Calculated properties

| crystal | symmetry | theory | remark | highest optical phonon frequency at Γ [1/cm] |
|---|---|---|---|---|
| ScBiTe3 (scandium bismuth telluride) | R3m | rVV10 | without LO-TO splitting | 215 |
| Br5PRb2 | I4mm | GGA-PBEsol | without LO-TO splitting | 376 |
| Sc-Hf-Ru-Co compound ScHfRuCo | P4mm | r²SCAN | without LO-TO splitting | 281 |
| Ag-Cu compound Ag2Cu5 | R-3m | EAM (force field) | without LO-TO splitting | 258 |
| Hf-Ti-Al compound HfTi2Al2 | P4/mbm | MACE-MPA-0 (machine-learned potential) | without LO-TO splitting | 384 |
| Y3ZnGa2 | P4/mmm | SevenNet-l3i5 (machine-learned potential) | without LO-TO splitting | 144 |
| Au-Ag-Zn compound Au5Ag4Zn4 | I4/m | GGA-PBEsol | without LO-TO splitting | 175 |
| FeCo4Pt5 | Pmmm | GGA-PBEsol | without LO-TO splitting | 242 |